Simulation summary

Q: What does PBE0-D3(BJ)//ωB97X-D3(BJ) give for the gas-phase abstraction reaction of H atoms with MoOCl$_{3}$ to give MoOCl$_{2}$ and HCl (remark: the same calculation in ωB97M-V missed its lab check on transition metals' reaction enthalpies)?
A: The reaction enthalpy at 298 K is -96.5 kJ/mol.

Task: estimate the r²SCAN result for the nitrogen-vacancy pair (N$_{C}$–V$_{C}$) in 4H-silicon carbide in P6$_{3}$mc (4H phase, -1 charge state, occupying two C sites, one coordinated by 4 Si at 1.89 Å and the other by 4 Si at 1.88–1.90 Å).
Answer: Bader charge of Si (one atom 1.2 Å from the defect's centre) 1.44 e, Bader charge of Si (one atom 2.0 Å from the defect's centre) 2.80 e, Bader charge of Si (mean over 2 atoms 2.4 Å from the defect's centre) 1.74 e, Bader charge of C (mean over 2 atoms 2.7 Å from the defect's centre) -2.60 e, Bader charge of Si (mean over 2 atoms 2.9 Å from the defect's centre) 2.81 e and Bader charge of Si (one atom 3.4 Å from the defect's centre) 1.71 e

Q: What does harmonic transition-state theory on RPBE//rev-vdW-DF2 give for the elementary step RuO(OH)* + H* → RuO* + H$_{2}$O* on Ru(10$\bar{1}$5)?
A: The log10 of the forward rate constant in s⁻¹ (200 °C, per site at unit coverages) is -2.3, the log10 of the forward rate constant in s⁻¹ (300 °C, per site at unit coverages) is 0.4, the log10 of the forward rate constant in s⁻¹ (400 °C, per site at unit coverages) is 2.4 and the log10 of the backward rate constant in s⁻¹ (300 °C, per site at unit coverages) is 2.4.

Task: estimate the r²SCAN result for an In atom (with a share of the trapped electrons; neighbours O at 2.17, 2.24, 2.25 and 2.55 Å; nearest metal In at 2.86 Å; 0.99 Å from the defect) at an O vacancy (charge 0; the missing O was bonded to 2 In and 1 Ga; nearest metals In at 1.0 Å, In at 2.2 Å, Ga at 2.9 Å, Ga at 3.4 Å and Zn at 3.7 Å) in amorphous phase of InGaZnO$_{4}$ (270 K/ps quench) (remark: not checked against measurements; a learned potential made the glass; the structure isn't a minimum in HSE06; with the core hole its sign may differ).
Answer: initial-state In 1s binding-energy shift (relative to its element's mean in the defect-free film) 0.42 eV and initial-state In 1s binding-energy shift (relative to the same atom without the defect) 0.09 eV

Q: What does r2SCAN-D4//ωB97X-D3(BJ) give for the gas-phase dissociation NSi2H6 → SiH3N + SiH3 (parent molecule: disilylaminyl radical) (remark: not checked against measurements)?
A: The bond dissociation energy at 0 K is 3.94 eV.

Task: estimate the rev-vdW-DF2 result for the band of the bend of OH bonded to Hf (one mode per cell) at the reacting site before the step OH* + CF3COOH → O2CCF3* + H2O on hydroxylated monoclinic HfO2(-111), with 2.3 terminal OH and 2.3 bridging OH per nm² (1.3 nm² cell) (remark: not checked against measurements).
Answer: infrared intensity (per cell, field normal to the surface) 23 km/mol

Task: estimate the ωB97X-D3(BJ) result for gaseous MoCl5(NHtBu)⁻ (doublet, in loosely held pieces, anion of: (tert-butylamido)pentachloromolybdenum).
Answer: zero-point energy 3.841 eV

Task: estimate the transition-state theory on r2SCAN+rVV10 result for the reaction Si(OH)(OtBu)3 → C12H27O4Si* + H* (by O-H scission, opening one of the surface's Si-N bonds; Si(OH)(OtBu)3 = tris(tert-butoxy)(hydroxy)silane) on amorphous Si3N4 with 4.3 NH2 and 4.3 NH per nm² (1.16 nm² cell, gas at 10 Pa) (remark: this method missed its lab check on sticking probabilities; a lower path may exist; crowded by its periodic images; its edge-sharing tetrahedra may be unusually reactive; one patch of a glass that a learned potential made; the product can fall back, so it assumes a further step that takes 1 s; the slab has a lower form).
Answer: log10 of the net rate per site in s⁻¹, ignoring competing reactions (150 °C) 1.9, log10 of the net rate per site in s⁻¹, ignoring competing reactions (250 °C) 0.6, log10 of the net rate per site in s⁻¹, ignoring competing reactions (350 °C) -2.0 and log10 of the net rate per site in s⁻¹, ignoring competing reactions (450 °C) -4.0

Q: What does r2SCAN+rVV10 give for the (100) surface of rutile (P42/mnm) TiO2 (bare, lowest termination found) (remark: not checked against measurements)?
A: The surface energy is 1.17 J/m².

Task: estimate the r2SCAN-D4//ωB97X-D3(BJ) result for the gas-phase dissociation In(MeCp)Me → In(MeCp) + CH3 (remark: not checked against measurements).
Answer: bond dissociation energy at 0 K 0.22 eV

Q: What does rev-vdW-DF2 give for adsorbed H$_{2}$S on bare Ni(100) (non-dissociative adsorption, θ = 1.04 nm⁻²) (remark: the same calculation in r2SCAN+rVV10 missed its lab check; at best metastable, as a reacted form is lower in r2SCAN+rVV10)?
A: The adsorption energy (negative if bound) is -1.11 eV.

Task: estimate the rev-vdW-DF2 result for the reaction MoCl5* → MoCl4* + Cl* on Si-terminated Mo3Si(110) precovered with 5.2 I per nm² (1.35 nm² cell) (remark: this method missed its lab check on clean surfaces' barriers; any barrier to entering the layer is left out).
Answer: energy of the transition state relative to the gas-phase reactant -1.30 eV

Task: estimate the RPBE + Boltzmann transport result for Nb$_{2}$B$_{3}$ in Cmcm (remark: the same calculation in r2SCAN missed its lab check).
Answer: phonon-limited resistivity at 295 K (along a) 12.4 μΩ cm, phonon-limited resistivity at 295 K (along b) 16.7 μΩ cm, phonon-limited resistivity at 295 K (along c) 9.06 μΩ cm and phonon-limited resistivity at 295 K (averaged over directions) 12.0 μΩ cm

Task: estimate the rev-vdW-DF2//r2SCAN+rVV10 result for the reaction GeH4(g) + Cl* → GeH3* + HCl(g) (exchange with a surface group; the two bonds swap partners) at a surface Si atom on Cl-covered Si(001)-2×1 (2.36 nm² cell) (remark: not checked against measurements).
Answer: adsorption energy before reaction (negative if bound) -0.13 eV, reaction energy (from the separated reactants to the separated products) 0.43 eV and reaction energy (from the separated reactants to the adsorbed products, before desorption) 0.60 eV

Task: estimate the HSE06 ΔSCF on r2SCAN+rVV10 geometries result for a surface O atom (bonded to Si, and to W of the adsorbate; 0.4 Å below the adsorbate-free surface's top heavy atom) beside the adsorbed product of the step O-W(NtBu)2(NMe2)* + H2O → O-W(NtBu)2(OH)* + HNMe2 (earlier: W(NtBu)2(NMe2)2 binds at O-H and loses NMe2 as HNMe2) on α-cristobalite SiO2(101) with 4.9 single silanols per nm² (coverage 0.61 per nm²) (remark: its lab check passed, but had no case like this; the product may have lower forms).
Answer: core-level O 1s binding energy (from the vacuum level of the adsorbate-free surface, calibrated to one measured line) 537.11 eV and core-level O 1s binding-energy shift (relative to the substrate's own line) -0.84 eV

Task: estimate the HSE06 on r2SCAN geometries result for an O atom (bonded to 2 In and 1 Ga; 3.62 Å from the defect) at interstitial H (charge -1; as H on metal; nearest metals In at 1.7 Å, Ga at 2.9 Å, In at 3.0 Å, In at 3.4 Å and In at 3.4 Å) in amorphous multicomponent oxide with In, Ga and Zn cations in a mole ratio of 3:1:2 (remark: such values missed their lab check; a learned potential made the glass; usually not the lowest form at this charge).
Answer: quadrupole coupling C_Q of ¹⁷O 4.81 MHz

Q: What does PBE0-D3(BJ)//ωB97X-D3(BJ) give for the gas-phase reaction Si(CH3)3(N(CH3)2) + Si(OH)2(OSiH3)2 → Si(CH3)3(OSi(OH)(OSiH3)2) + HN(CH3)2 (second reactant: a molecular model of a geminal silanol; surface modeled: silica) (remark: not checked against measurements)?
A: The activation enthalpy at 298 K (from separated reactants, singlet path) is 20.3 kJ/mol.

Task: estimate the harmonic transition-state theory on optB88-vdW//rev-vdW-DF2 result for CH$_{3}$CH(CH$_{3}$)NCCHNC(CH$_{3}$)CH$_{3}$* → CH$_{3}$CH(CH$_{3}$)NCCHN* + CH$_{3}$CCH$_{3}$* on Co/Si-terminated CoSi(100) (remark: the same calculation in rev-vdW-DF2 missed its lab check on barriers).
Answer: log10 of the forward rate constant in s⁻¹ (200 °C) 2.8, log10 of the forward rate constant in s⁻¹ (300 °C) 4.8, log10 of the forward rate constant in s⁻¹ (400 °C) 6.2, log10 of the backward rate constant in s⁻¹ (300 °C, per site at unit coverages) 5.4 and log10 of the reaction probability per collision from the gas (300 °C) 0.0

Q: What does HSE give for Mg/Hf co-substituted wurtzite GaN with cation-site fractions of 25% Mg and 25% Hf (cell and ions relaxed to zero stress, single Ga$_{24}$Mg$_{12}$Hf$_{12}$N$_{48}$ SQS cell) (remark: not checked against measurements)?
A: The lattice constant a is 3.347 Å and the lattice constant c is 5.194 Å.

Q: What does HSE06-D3(BJ)//r2SCAN+rVV10 give for the etch reaction ZnF2(s) + 2 H(Me2amd)(g) → Zn(Me2amd)2(g) + 2 HF(g) (Me2amd = N,N'-dimethylacetamidinate) of ZnF$_{2}$ bulk in P42/mnm (remark: only r2SCAN+rVV10 has a lab check's verdict)?
A: The overall reaction energy per atom removed is 2.44 eV.

Task: estimate the PBE0-D3(BJ)//ωB97X-D3(BJ) result for the product complex of the gas-phase ligand exchange IrCp(CO)2 + Al(CH3)3 → Ir(CH3)(CO)2 + Al(CH3)2Cp (calculated as a singlet) (remark: not checked against measurements).
Answer: enthalpy at 298 K relative to the separated reactants -12.6 kJ/mol

Q: What does ωB97X-D3(BJ) give for gaseous Ir(acac)(cod) (name: (acetylacetonato)(1,5-cyclooctadiene)iridium)?
A: The zero-point energy is 8.156 eV.

Q: What does ωB97M-V//ωB97X-D3(BJ) give for gaseous SiCl2(CO) (name: carbonyldichlorosilicon) (remark: not checked against measurements)?
A: The vertical ionization energy is 9.62 eV, the adiabatic ionization energy is 8.83 eV, the vertical electron affinity is 0.30 eV, the adiabatic electron affinity is 1.27 eV and the anion vertical detachment energy is 1.93 eV.

Q: What does DFT-LDA give for a rutile TiO$_{2}$ supercell (16 formula units) containing 1 oxygen vacancy and 2 Al substituting for Ti (lowest-energy config. found, (110) film strained to match MoO$_{2}$, s.g. P1, ideal rutile axes a ≤ b, monodomain, 0 K, const. strain) (remark: the same calculation in r2SCAN+rVV10 missed its lab check; the rutile cell can't hold a distortion that may lower it; functionals disagree on whether it's polar; for one orientation of the dopants; the cell is polar, so this may be a frozen ferroelectric's response; undoped rutile TiO2 comes out much too soft)?
A: The mean static permittivity is 183, the static permittivity normal to the film is 44.8, the static permittivity along a is 131, the static permittivity along b is 127 and the static permittivity along c is 291.

Task: estimate the HSE06 on r2SCAN geometries result for an excess Mo atom in non-crystalline Si$_{4}$O$_{5}$N$_{2}$ (defect charge 0, ensemble average over cells) (remark: not checked against measurements; a learned potential made the glass; a lower path may be missing).
Answer: barrier to migrate 10 Å from its lowest site 3.71 eV

Q: What does ωB97X-D3(BJ) give for the gas-phase abstraction ReCl5 + H → ReCl4 + HCl?
A: The Hirshfeld charge on the Re in the first product is 0.44 e, the H-Cl distance (new bond in the second product) is 1.28 Å and the H-Cl Mayer bond order (new bond in the second product) is 0.99.

Q: What does B2GP-PLYP-D3(BJ)//ωB97X-D3(BJ) give for the electron-attachment-induced cleavage of vapor-phase ReF$_{5}$ into neutral ReF$_{4}$ and the atomic fluorine anion (remark: not checked against measurements)?
A: The thermochemical threshold energy at 0 K is 0.71 eV.

Task: estimate the ωB97X-D3(BJ) result for gaseous Y(vinyl)Cl2⁻ (doublet, anion of: dichloro(vinyl)yttrium).
Answer: Hirshfeld charge on the Y atom 0.20 e, Hirshfeld charge on the vinyl ligand -0.39 e, Hirshfeld charge on each Cl atom -0.40 e, Hirshfeld spin population on the Y atom 0.88, Hirshfeld spin population on the vinyl ligand 0.09 and Hirshfeld spin population on each Cl atom 0.02

Task: estimate the B2GP-PLYP-D3(BJ)//ωB97X-D3(BJ) result for the electron-attachment-induced cleavage of vapor-phase IrO$_{2}$F$_{2}$ into neutral IrO$_{2}$F and the atomic fluorine anion (remark: not checked against measurements; spin-contaminated).
Answer: thermochemical threshold energy at 0 K -1.71 eV

Q: What does GGA-PBEsol give for ReCoB in Pnma (r2SCAN structure, axes b < a < c)?
A: The ballistic conductance per area (across the (111) plane) is 0.662 ×10¹⁵ S/m².

Q: What does HSE06 on r2SCAN geometries give for an O atom (bonded to 3 In; 3.80 Å from the defect) at an O vacancy (charge 0; the missing O was bonded to 4 In; nearest metals In at 1.9 Å, In at 2.1 Å, In at 2.3 Å, In at 2.3 Å and In at 3.4 Å) in amorphous In-Ga-Zn oxide (In:Ga:Zn = 10:1:1) (remark: such values missed their lab check; a learned potential made the glass)?
A: The quadrupole coupling C_Q of ¹⁷O is 4.23 MHz.

Task: estimate the r2SCAN+rVV10 result for the reaction Ru(C6H6)(chd) → C12H13Ru* + H* (by C-H scission; Ru(C6H6)(chd) = (benzene)(1,3-cyclohexadiene)ruthenium) on bare Mo(110) (1.12 nm² cell).
Answer: C-H distance at the transition state (a bond that the reaction breaks) 1.53 Å and lower bound on the transition state's imaginary frequency 888 cm-1